Calculated properties

CdPt3 (Pm-3m, cubic) (cell parameters taken from Pt3In) was studied in PBEsol, where its lowest optical phonon at the zone centre (negative if imaginary) equals 113.1 cm⁻¹. WC-type MoP (-3% equibiaxial strain in (11-20)) was studied in HSE03, where its density of states within about 0.2 eV of the Fermi level equals 0.329 states/eV per atom, its mean Fermi velocity equals 7.104 10⁵ m/s, its energy relative to the unstrained cell equals 43.40 meV/atom and its mean in-plane stress, positive in tension equals -16.53 GPa. NiFe5 (P4/mmm, tetragonal) was studied in WC (remark: not the ground state), where its net moment equals 2.1 μB/atom. Within r2SCAN, Sr6AsN (C2/m, monoclinic) (under uniaxial strain of -3% in the [100] direction) is found to have a longest distance from N to its first shell of neighbours of 2.690 Å and a mean transverse strain of 1.351 %.